Q: What does HSE06 give for Vac_O–Al_La in hexagonal lanthanum(III) oxide (charge -1, spin 1/2, on the O site with 4 La at a mean 2.39 Å, about Cs symmetry, nucleus: La with 7 O at 2.36 to 2.77 Å, 4.01 Å from the atom with the most spin, mean of 2 alike) (remark: hardly checked against measurements for such a metal; the orbital term is left out, and may be large; the isotropic part lacks core polarization)?
A: The ¹³⁹La A-tensor principal component (smallest in magnitude) is 7.14 MHz, the intermediate-magnitude principal value of the HFC tensor A(¹³⁹La) is 7.48 MHz and the largest-magnitude principal value of the ¹³⁹La hyperfine tensor is 8.05 MHz.